PET-OMat-S (machine-learned potential) predicts that a neutral Hg monovacancy (next to 1 S and 3 Te) in ordered HgS0.5Te0.5 (P63mc, No. 186) (32-atom supercell, referenced to the pure elements) has an energy of formation of 1.17 eV.
DFT (PBE) gives a neutral Zr monovacancy (6-fold site) in Zr3N4 (I41/amd, No. 141) (28-atom simulation cell, N-rich chemical potentials) an energy of formation of 7.28 eV.
r2SCAN meta-GGA predicts that a neutral Pd monovacancy (site 1 of 3) in tetragonal PdS (32-atom simulation cell, Pd-rich chemical potentials) (remark: doubtful: it includes the strain energy of another functional's geometry) has an energy of formation of 2.68 eV.
SevenNet-l3i5 (machine-learned potential) gives a neutral P monovacancy in Al2NP (P3m1, No. 156) (-2% biaxial epitaxial strain on (0001) (ordered-phase indexing), 36-atom simulation cell, elemental phases as reference) an energy of formation of 1.22 eV.
DFT-LDA gives a neutral O monovacancy (site 2 of 2) in ordered Hf0.5Zr0.5SiO4 (I-4m2, No. 119) (36-atom supercell, referenced to the pure elements) (remark: doubtful) an energy of formation of 6.29 eV.
DFT-LDA gives a neutral Te monovacancy (6-fold site) in Sb2Te3 (R-3m, No. 166) (35-atom simulation cell, Sb-rich chemical potentials) an energy of formation of 1.53 eV.
vdW-DF-C09 predicts that a neutral N vacancy (next to 3 Hf and 3 Zr) in HfZr2CN2 (P3m1) (24-atom cell, from the pure elements) (remark: doubtful: it includes the strain energy of another functional's geometry) has an energy of formation of 4.19 eV.
r2SCAN meta-GGA predicts that a neutral Cr monovacancy in Mo3CrN4 (P-3m1, No. 164) (32-atom supercell, referenced to the pure elements) (remark: doubtful: it includes the strain energy of another functional's geometry) has an energy of formation of -1.90 eV.
MACE-MPA-0 (machine-learned potential) gives a neutral Ge monovacancy (site 3 of 6) in SnGe3Si3 (Imm2, No. 44) (28-atom supercell, referenced to the pure elements) an energy of formation of 2.43 eV.
DFT-LDA gives a neutral C monovacancy in Si2CGe (P3m1, No. 156) (36-atom supercell, referenced to the pure elements) (remark: doubtful: it includes the strain energy of another functional's geometry) an energy of formation of -2.41 eV.
DFT (PBEsol) gives the neutral Y self-interstitial in LaYNb2O8 (C2, No. 5) (24-atom supercell, referenced to the pure elements) an energy of formation of 2.13 eV.
DFT (PBEsol) gives a neutral O vacancy (site 2 of 3) in CdZn2O3 (Cmc21) (24-atom cell, from the pure elements) an energy of formation of 2.98 eV.
r2SCAN meta-GGA gives a neutral Zr vacancy in Hf2ZrC3 (P-3m1) (24-atom cell, from the pure elements) an energy of formation of 9.70 eV.
r2SCAN+SOC predicts that the neutral W self-interstitial in K2PtCl6-type Rb2WCl6 (36-atom supercell, referenced to the pure elements) (remark: doubtful: it includes the strain energy of another functional's geometry) has an energy of formation of 3.72 eV.
r2SCAN meta-GGA predicts that a neutral Cl monovacancy (next to 3 Y) in a sheet of YZrCl2 (36-atom supercell, referenced to the pure elements) (remark: doubtful: it includes the strain energy of another functional's geometry) has an energy of formation of 3.73 eV.
MACE-MPA-0 (machine-learned potential) predicts that neutral H at an interstitial site in wurtzite GaN (P63mc, No. 186) (36-atom simulation cell, N-rich chemical potentials) has an energy of formation of 1.38 eV.
r2SCAN meta-GGA gives a neutral Sc monovacancy in Sc3TiN4 (Pm-3m, No. 221) (32-atom supercell, referenced to the pure elements) an energy of formation of 6.52 eV.
DFT (PBEsol) gives a neutral As monovacancy (next to 3 Ga and 1 In) in ordered In0.25Ga0.75As (Amm2, No. 38) (32-atom supercell, referenced to the pure elements) an energy of formation of 2.43 eV.
PBE+D3 gives a neutral Al vacancy in Al2Au (I4/mcm) (24-atom cell, Au-rich) (remark: doubtful: it includes the strain energy of another functional's geometry) an energy of formation of 0.94 eV.
r2SCAN meta-GGA gives neutral Si on the Ta site in TaSiC2 (P63mc, No. 186) (32-atom supercell, referenced to the pure elements) (remark: doubtful: it includes the strain energy of another functional's geometry) an energy of formation of -0.07 eV.
r2SCAN+D4 predicts that neutral Se on the Te site (site 3 of 8) in a sheet of Bi5SbSeTe8 (30-atom supercell, referenced to the pure elements) (remark: doubtful: it includes the strain energy of another functional's geometry) has an energy of formation of -0.37 eV.
PET-OMat-S (machine-learned potential) predicts that neutral B at an interstitial site in YRh2 (Fd-3m, No. 227) (24-atom simulation cell, Rh-rich chemical potentials) has an energy of formation of 1.17 eV.
BLYP predicts that a neutral Ge monovacancy in MgCoGeO4 (Imma, No. 74) (28-atom supercell, referenced to the pure elements) (remark: doubtful: it includes the strain energy of another functional's geometry) has an energy of formation of 3.48 eV.
rev-vdW-DF2 gives a neutral Ge monovacancy (site 3 of 5) in Ge5Si2C (P3m1, No. 156) (32-atom supercell, referenced to the pure elements) an energy of formation of 2.38 eV.